Computed values

orthorhombic ordered Al₂Hf₀.₅Ti₀.₅O₅ (Amm2) (under biaxial strain of -2.4% in the (001) plane) was studied in r2SCAN meta-GGA, where its effective mass of electrons equals 4.65 m_e.